Formula, Symmetry, System, Method, Remark, Result
orthorhombic HfZr4N6, "Cmcm, no. 63", Cl as a dilute alloying solute, r²SCAN, -, enthalpy of solution of Cl substituting for N -0.15 eV; solution energy of Cl on the N site at saturation 2.32 eV; change in supercell volume on replacing one nitrogen atom with chlorine 11.7 Å3
Ru63Sn, Fmm2, -, r²SCAN, -, elastic shear modulus 199 GPa; elastic modulus (E) 498 GPa
rhombohedral PbNi(BO3)2, "R-3, no. 148", -, r2SCAN+U+rVV10, -, elastic shear modulus 77 GPa; elastic modulus (E) 201 GPa
monoclinic Cd16Be7MoO24, "Pm, no. 6", -, r²SCAN, -, theoretical band gap E_g 0.00 eV
CaGeO3 wollastonite, "P-1, no. 2", -, r²SCAN, -, ionisation energy of a hydrogen-like donor 153.9 meV; effective Bohr radius of a hydrogenic donor 6.4 Å; ε_static (point-charge screening) 7.6
rhombohedral NaZn4As3, "R-3m, no. 166", -, r²SCAN, -, K_0 49 GPa
tetragonal BaZnBi2, "I4/mmm, no. 139", -, r2SCAN+rVV10, -, K_0 39 GPa
monoclinic Sc6CN2, "C2/m, no. 12", Be_i, r²SCAN, -, Be binding energy (one added atom) -1.70 eV; relaxation volume of one Be interstitial 12.7 Å3; change in the cell's net magnetic moment due to a single beryllium interstitial 0.00 μB
K3Mg2F7, I4/mmm, -, HSE, -, theoretical E_g (direct) 9.32 eV
HfIr3, Pm-3m, (111) surface, the study of adsorption in the RPA (on RPBE's orbitals and structures), -, "E_top − E_other for CO (RPA, most favorable other site) -0.03 eV"
monoclinic TmCuW2O8, "P2/c, no. 13", -, an optimally tuned hybrid, 4f levels left out, theoretical band gap E_g 2.48 eV
trigonal BaCu2GeS4(10-12) surface, "P3121, no. 152", -, r²SCAN, -, surface energy σ 0.54 J/m^2
trigonal Mg4CdSe5, "P3m1, no. 156", Na_Cd, "the study of a defect (r2SCAN+rVV10, along one configuration coordinate)", -, full width at half maximum of the defect emission at 300 K 0.52 eV; total Huang-Rhys (HR) factor of the defect centre 37.9
monoclinic Sr3CuZn3(2 0 -1) surface, "C2/m, no. 12", -, r²SCAN, "on (20−1), C next to Sr, H to Cu", r2SCAN final-state (FS) energy of CH4 split into neighbouring adsorbates 0.32 eV
LiPbInO4, Imma, (001) surface, r2SCAN+rVV10, -, surface energy σ 1.13 J/m^2
orthorhombic Ga4AsP3, "Amm2, no. 38", -, r2SCAN+rVV10, -, net magnetization 0.00 μB/atom
rhombohedral Zr5CN4, "R-3m, no. 166", -, r²SCAN, -, heat of formation -1.77 eV per atom
orthorhombic Sr3Fe2O5, "Immm, no. 71", -, r²SCAN, -, net magnetization 0.00 μB/atom
triclinic Ni8Co3Ge(PO4)8, "P1, no. 1", element: Ni, PBEsol+U+V (U and V by linear response), -, maximum local magnetic moment (PBEsol+U+V) 2.63 μB
hexagonal BaSr2In6O12, "P-6, no. 174", -, HSE, -, heat of formation -1.97 eV per atom
orthorhombic Zn2SnSiN4, "Pmn21, no. 31", -, HSE, -, theoretical E_g (direct) 2.59 eV; bandgap calculated with spin–orbit coupling (SOC) 2.59 eV; mass per unit volume 5.90 g/cm^3; energy above the lowest-energy combination of other phases 34 meV atom⁻¹
Cu2SiSe2S, Cmc21, -, r²SCAN, -, mass per unit volume 4.90 g/cm^3; energy above the lowest-energy combination of other phases 32 meV atom⁻¹; crystal binding energy relative to isolated atoms 3.81 eV per atom
monoclinic Zn2HfO4, "C2/m, no. 12", -, r²SCAN, -, elastic shear modulus 49 GPa; elastic modulus (E) 127 GPa
cubic Na3SbSe3, "P213, no. 198", As_Se, the study of a defect in HSE06 (on r2SCAN+rVV10's structures), -, "donor level below the CBM (HSE06) 1.67 eV; E_A − E_VBM of the defect (HSE06) 1.22 eV; HSE06 trap depth of the deepest defect level, relative to the nearest band edge 1.22 eV"